First-principles data

* MoAu3 in Pmmn: OFR2 N(E) within ~0.2 eV of EF 0.899 states/eV per atom, electron spin polarization in an energy window around EF 56.43 %, maximum local spin moment 0.867 μB
* CoNi3Al4 in Pmmm, +2% (100) biaxial strain, out-of-plane dimension fixed: DFT (r2SCAN) N(E) within ~0.2 eV of EF 0.457 states/eV per atom, energy difference ΔE with respect to the unstrained lattice 10.51 meV per atom, mean in-plane stress (negative in compression) 7.261 GPa
* Ag4Au4Al in Cm, ε_biax = +1% in the (001) plane: hybrid DFT (HSE06) calculated band gap 0.0 eV
* TaZnAl2 in P4/mmm: HSE12s N(E) within ~0.2 eV of EF 0.371 states/eV per atom, average band velocity magnitude at EF 6.989 10⁵ m/s, G_Hill 85.83 GPa, Young's modulus E in the Hill approximation 212.7 GPa, ΔE relative to I4/mmm 29.29 meV per atom, νH 0.239